Calculations on Al in place of Si at the coincidence-lattice heterointerface of C54 TiSi₂(001) and N-terminated wurtzite AlN(0001̄) (one solute atom per 0.79 nm², matched at 4:9 surface cells, rotated by 0.1°, AlN strained by 2.5% and 1.9%, with a the shortest axis and c the longest) with r²SCAN (remark: not checked against measurements; an idealized interface, with no sites tried inside the AlN) yield an energy of the solute at its most stable segregation site minus that on a substitutional site in bulk TiSi₂ of -0.88 eV.

With GGA-PBEsol, we obtain for P-for-Si substitutional defect at the coincidence heterointerface between C54 TiSi₂(001) and N-terminated TiN(111) (one solute atom per 1.38 nm², matched at 7:19 surface cells, rotated by 4.2°, TiN strained by -3.1% and -3.6%, with a the shortest axis and c the longest) (remark: not checked against measurements; an idealized interface, with no sites tried inside the TiN; may depend strongly on the coverage) an energy of the solute at its most stable segregation site minus that on a substitutional site in bulk TiSi₂ of 0.11 eV.